Calculated properties

With GW (G0W0@PBE), we obtain for Be2Hg2STe3 (space group Pmm2, orthorhombic) a calculated smallest valence-to-conduction band gap at the same k-point of 0.653 eV.
With DFT-r2SCAN, we obtain for Al6P5As (space group C222, orthorhombic) (at 2 GPa) a calculated smallest valence-to-conduction band gap at the same k-point of 1.831 eV.